Simulation summary

At the HSE03 level, In5Al3N4Sb4 in R3m, #160 shows a V/N of 20.8 Å^3/atom.
At the r²SCAN level, Ti3S in P6322, #182 shows a V/N of 17.0 Å^3/atom.